First-principles data

| Crystal | Case | Functional | Remark | Energy to split into adsorbed clusters of 3 and 2 atoms [eV] |
|---|---|---|---|---|
| adsorbed copper cluster of 5 atoms on clean InP(110) | most stable structure located, not reacted with the substrate | PBEsol | the same calculation in r2SCAN+rVV10 missed its lab check; may include a change of the surface itself; an atom lies within the surface; includes a change of depth between the clusters; rests on an intact structure that is metastable against reacting with the surface | 0.45 |
| adsorbed 5-atom Pt cluster on hydroxylated monoclinic-phase HfO2(-111) carrying 2.3 terminal and 2.3 bridging OH per nm² | most stable structure located, not reacted with the substrate | rev-vdW-DF2 | the same calculation in r2SCAN+rVV10 missed its lab check; rests on an intact structure that is metastable against reacting with the surface; the flat form isn't level | 2.34 |